the gas-phase ion-pair formation e⁻ + tBu-amd → (CH3)2CNC(CH3)NC(CH3)3⁺ + CH3⁻ + e⁻, parent molecule: the neutral radical of the N,N'-di-tert-butylacetamidinato ligand by B2GP-PLYP-D3(BJ)//ωB97X-D3(BJ) (remark: not checked against measurements) -> thermochemical onset at 0 K 8.26 eV
WF₆ adsorbed on bare bixbyite-structured In₂O₃(111), coverage 0.56 per nm², reacted: split into WF5 (on In and O) and F (on In), 1 W-F bond opened by ωB97M-V//r2SCAN+rVV10 (remark: not checked against measurements; other products may be lower) -> reactive adsorption energy E_ads vs. gas-phase adsorbate (more negative = stronger binding) -3.47 eV
a-SiO₂ with an OH site density of 4.1 sites/nm², reaction O-[C2H6ClSi]* + MoO2Cl2 → O-MoOCl2(O[C2H6ClSi])* at a full inhibitor layer of dichlorodimethylsilane (bound by SiMe2Cl2 + H* → SiC2H6Cl* + HCl; 2.8 per nm²), less one molecule per cell,, 10 Pa gas pressure, 1.45 nm² cell by transition-state theory on r2SCAN+rVV10 (remark: not checked against measurements; an unconfirmed saddle; one patch of a glass that a learned potential made; the slab has a lower form; with estimated vibrations) -> base-10 logarithm of the Arrhenius A factor for reaction from the adsorbed precursor state in s⁻¹ at 400 °C 13.2, log10(k/s⁻¹) from the adsorbed state at 400 °C -1.5
gas-phase dissociative electron attachment e⁻ + EtSH → CH2CH2SH⁻ (as loosely held pieces) + H, parent molecule: ethanethiol by B2GP-PLYP-D3(BJ)//ωB97X-D3(BJ) (remark: not checked against measurements) -> thermochemical onset at 0 K 2.18 eV
gaseous GaH3(C2H4), name: (ethylene)trihydridogallium by binary-encounter-Bethe (BEB) theory on Hartree-Fock orbitals with an ωB97M-V threshold (remark: not checked against measurements) -> total electron-impact ionization cross section at 12 eV 0.521 Å², total electron-impact ionization cross section at 15 eV 1.71 Å², total electron-impact ionization cross section at 20 eV 3.80 Å², total electron-impact ionization cross section at 30 eV 6.76 Å², total electron-impact ionization cross section at 50 eV 9.08 Å², total electron-impact ionization cross section at 70 eV 9.49 Å²
2H-WS₂ (P6₃/mmc, hexagonal), Co interstitial defect by r2SCAN+rVV10 with HSE06 band edges (remark: a lower state may be missing) -> E_ZPL (hole capture, initial charge -1) 0.89 eV, relaxation energy for hole capture in charge state -1 0.09 eV, average phonon energy ⟨ħω⟩ for hole trapping at a defect of charge -1 38 meV, Huang–Rhys factor (lower bound) for hole capture in the -1 charge state 2.5, classical energy barrier for hole capture by multiphonon emission at charge -1 1.65 eV, emission FWHM at room temperature for hole capture in charge state -1 0.18 eV
amorphous 10:1:1 indium-gallium-zinc oxide, In atom (bonded to 6 O; 3.11 Å from the defect) at interstitial H (charge +1; as a hydroxyl; nearest metals In at 2.5 Å, In at 2.6 Å, In at 2.7 Å, In at 2.9 Å and In at 3.1 Å) by r2SCAN (remark: not checked against measurements; a learned potential made the glass; includes a lasting rearrangement of the glass; without the cell's charged background, about 0.2 eV higher per unit of positive charge; with the core hole its sign may differ) -> initial-state indium 1s core-electron binding energy minus its mean value in the film without defects -0.08 eV, initial-state In 1s core-level binding energy shift relative to the same atom in the defect-free structure -0.08 eV
Cu (Fm3̄m, cubic), freestanding (100) thin film (t = 3.04 nm), 17-layer slab at 300 K, current in the [011] direction, from site projections within atomic spheres by r2SCAN -> fraction of the ballistic conductance carried by layer 7 from the top 5.9 %, fraction of the ballistic conductance carried by layer 8 from the top 5.9 %, fraction of the ballistic conductance carried by layer 9 from the top 6.0 %
amorphous InGaZnO4 (cooled at 270 K/ps), Zn atom (bonded to 4 O; 3.89 Å from the defect) at interstitial H (charge -1; as a hydroxyl; nearest metals Ga at 2.5 Å, Ga at 2.6 Å, Zn at 2.6 Å, Ga at 2.8 Å and Zn at 2.9 Å) by r2SCAN (remark: such values missed their lab check; a learned potential made the glass; it may ionize in a larger cell; metals trap two of the electrons, and in HSE06 such forms are almost never as stable as charge +1) -> zinc-67 quadrupolar coupling C_Q 32.1 MHz, asymmetry parameter η of the electric field gradient tensor 0.59
SiI3N(CH3)2 adsorbed on Si-terminated Mo5Si3(110) by detailed balance with unit sticking on r2SCAN+rVV10//rev-vdW-DF2 (remark: the same calculation in rev-vdW-DF2 missed its lab check on binding energies) -> log10(k_d/s⁻¹) for desorption at 200 °C 7.8, log10(k_d/s⁻¹) for desorption at 300 °C 9.5, log10(k_d/s⁻¹) for desorption at 400 °C 10.7
bulk zinc blende (F-43m) AlN by LDA on r2SCAN+rVV10 geometries (remark: not checked against measurements) -> E − E_bulk(wurtzite, P63mc) 45.3 meV per cation
two-atom system of uncharged Ti and Tl in free space, lowest-energy electronic solution found, classical scattering integral over the repulsive part of the pair potential, energy as E_CM by scalar-relativistic LDA (remark: not checked against measurements) -> cross section for momentum transfer at an energy of 100 eV 4.72 Å², cross section for momentum transfer at an energy of 300 eV 2.92 Å², cross section for momentum transfer at an energy of 1000 eV 1.61 Å², cross section for momentum transfer at an energy of 3000 eV 0.858 Å²